First-principles data

hybrid DFT (HSE06) gives RuSc6Se2 [P-62m] a density of states within about 0.2 eV of the Fermi energy of 0.558 states/eV per atom. optB88-vdW gives TaSe2 [Fmm2] (-1% biaxial strain in the (010) plane) a density of states within about 0.2 eV of the Fermi energy of 0.836 states/eV per atom, a Fermi velocity averaged over the Fermi surface of 2.510 10⁵ m/s, a strain-induced change in total energy of 2.944 meV per atom and a ⟨σ_∥⟩ (tension positive) of -2.090 GPa. DFT (r2SCAN) predicts that hcp Cd (remark: doubtful) has a density of states within about 0.2 eV of the Fermi energy of 0.260 states/eV per atom and a Fermi velocity averaged over the Fermi surface of 12.67 10⁵ m/s. v2-sregTM predicts that GaV2Si [P63/mmc] has a density of states within about 0.2 eV of the Fermi energy of 0.885 states/eV per atom. DFT (r2SCAN) predicts that La3RhTe2 [I4/mmm] has a density of states within about 0.2 eV of the Fermi energy of 0.700 states/eV per atom. DFT-PBEsol gives IrFe3 [P4/mmm] a density of states within about 0.2 eV of the Fermi energy of 0.761 states/eV per atom, a Fermi velocity averaged over the Fermi surface of 3.131 10⁵ m/s, a spin polarization around the Fermi energy of -0.10 %, a modulus of rigidity (Hill average) of 101.7 GPa, a VRH Young's modulus of 265.2 GPa and a stiffness matrix element C11 of 396.4 GPa. N12 predicts that Sc4SSe5 [C2/m] (+0.8% uniaxial strain along [100]) has a density of states within about 0.2 eV of the Fermi energy of 0.137 states/eV per atom. DFT (LDA) gives NiAs-type CrTe a density of states within about 0.2 eV of the Fermi energy of 0.763 states/eV per atom, a Fermi velocity averaged over the Fermi surface of 3.450 10⁵ m/s, a spin polarization around the Fermi energy of -1.47 %, a maximum atom-resolved spin moment of 2.547 μB, a MAE (positive for easy axis) of -0.213 meV per atom and a K_u of -1.782 MJ/m³. Experiment gives CrTe (P63/mmc) an ordered moment of 2.45 μB (NiAs type, for Cr) and a magnetic anisotropy constant of -0.15 MJ/m³ (hexagonal, 283 K, K1). DFT (LDA) gives Cd2SnSTe2 [P-3m1] a density of states within about 0.2 eV of the Fermi energy of 0.169 states/eV per atom. DFT (r2SCAN) gives 3R-NbS2 [R3m] a density of states within about 0.2 eV of the Fermi energy of 0.922 states/eV per atom and a Fermi velocity averaged over the Fermi surface of 2.187 10⁵ m/s. PBEsol+SOC gives Fe2CaSi2 [I4/mmm] (uniaxial strain ∥ [001]: -3%, transverse dimensions constant) a density of states within about 0.2 eV of the Fermi energy of 0.891 states/eV per atom, a maximum atom-resolved spin moment of 0.529 μB and a largest single-atom μ_orb (magnitude) of 0.015 μB. vdW-DF-C09 gives Al5Ti4Pt [P4/m] (uniaxial strain ∥ [001]: +2.4%, transverse dimensions constant) a density of states within about 0.2 eV of the Fermi energy of 0.614 states/eV per atom. hybrid DFT (HSE06) gives GaIr [P21/c] a density of states within about 0.2 eV of the Fermi energy of 0.360 states/eV per atom. hybrid DFT (HSE06) gives χ-Co3W (biaxial ε_∥ = +1.6%, (10-10) plane) a density of states within about 0.2 eV of the Fermi energy of 0.407 states/eV per atom, a spin polarization around the Fermi energy of 57.64 % and a maximum atom-resolved spin moment of 1.498 μB. rMGGAC gives In2Ir2Rh4BC [I4/mmm] a density of states within about 0.2 eV of the Fermi energy of 0.514 states/eV per atom. hybrid DFT (HSE06) gives TiTa2SiC4 [P3m1] (biaxial ε_∥ = -2%, (10-10) plane) a density of states within about 0.2 eV of the Fermi energy of 0.284 states/eV per atom, a strain-induced change in total energy of 9.299 meV per atom and a ⟨σ_∥⟩ (tension positive) of -6.346 GPa. BEEF-vdW predicts that NiCoTa [Cmcm] has a density of states within about 0.2 eV of the Fermi energy of 0.775 states/eV per atom. DFT (LDA) predicts that ordered NiSi0.25Ge0.75 [Pm] has a density of states within about 0.2 eV of the Fermi energy of 0.261 states/eV per atom. vdW-DF-cx predicts that Ta2Cu [Fmmm] has a density of states within about 0.2 eV of the Fermi energy of 0.703 states/eV per atom and a Fermi velocity averaged over the Fermi surface of 4.963 10⁵ m/s. hybrid DFT (HSE06) gives Fe6CoW [Fmmm] a density of states within about 0.2 eV of the Fermi energy of 0.504 states/eV per atom, a spin polarization around the Fermi energy of -23.11 % and a maximum atom-resolved spin moment of 2.994 μB. DFT-PBEsol predicts that Si4Se5S [C2/m] has a density of states within about 0.2 eV of the Fermi energy of 0.256 states/eV per atom. r²SCAN+rVV10 gives CoMn2S2O4 [Cm] (uniaxial strain ∥ [010]: +1.6%, transverse dimensions constant) a density of states within about 0.2 eV of the Fermi energy of 0.264 states/eV per atom, a spin polarization around the Fermi energy of -28.74 %, a maximum atom-resolved spin moment of 2.771 μB, a strain-induced change in total energy of 1.965 meV per atom and a uniaxial tensile stress (negative in compression) of 2.501 GPa. DFT (r2SCAN) gives Sr3Zn4Si2 [C2/m] (at 1.5 GPa) a density of states within about 0.2 eV of the Fermi energy of 0.422 states/eV per atom. OFR2 predicts that ordered YP0.2As0.8 [Immm] has a density of states within about 0.2 eV of the Fermi energy of 0.090 states/eV per atom. DFT-PBEsol predicts that PbInSb [R3m] has a density of states within about 0.2 eV of the Fermi energy of 0.412 states/eV per atom. PBEsol+SOC gives MnCuZn6 [P4/mmm] (+3% biaxial strain in the (001) plane, other dimensions held) a density of states within about 0.2 eV of the Fermi energy of 0.332 states/eV per atom, a maximum atom-resolved spin moment of 3.140 μB and a largest single-atom μ_orb (magnitude) of 0.013 μB. HISS predicts that CdAu6 [R-3] (in the Au6Ga lattice) has a density of states within about 0.2 eV of the Fermi energy of 0.219 states/eV per atom. hybrid DFT (HSE06) predicts that WPd3Cu2 [P4/mmm] (+1% biaxial strain in the (001) plane) has a density of states within about 0.2 eV of the Fermi energy of 0.398 states/eV per atom. HISS predicts that β-ZrSi [Cmcm] (+1.5% uniaxial strain along [100]) has a density of states within about 0.2 eV of the Fermi energy of 0.219 states/eV per atom, a Fermi velocity averaged over the Fermi surface of 5.547 10⁵ m/s, a strain-induced change in total energy of 2.135 meV per atom and a uniaxial tensile stress (negative in compression) of 2.777 GPa. hybrid DFT (HSE06) predicts that Cu2ErAs2 [P-3m1] (in the UCu2As2 lattice) has a density of states within about 0.2 eV of the Fermi energy of 0.366 states/eV per atom, a spin polarization around the Fermi energy of 0.18 % and a maximum atom-resolved spin moment of 3.010 μB. DFT-PBEsol predicts that AlHfGe [Cmcm] has a density of states within about 0.2 eV of the Fermi energy of 0.432 states/eV per atom. DFT-PBEsol gives Al5Ni3Pt2 [C2/m] ((001) plane strained biaxially by +3%, remaining dimensions unchanged) a density of states within about 0.2 eV of the Fermi energy of 0.406 states/eV per atom, a strain-induced change in total energy of 28.20 meV per atom and a ⟨σ_∥⟩ (tension positive) of 10.86 GPa.